Compound & Symmetry & Functional & Remark & E$_{form}$ [eV per atom] \\
\hline
trigonal Hf2 Se4 Sn1 Te2 & P3m1, no. 156 & HSE & doubtful: it includes the strain energy of another functional's geometry & -1.0 \\
tetragonal intermetallic CoNi$_2$Cd$_3$ & P4/mmm, no. 123 & r²SCAN & - & 0.2 \\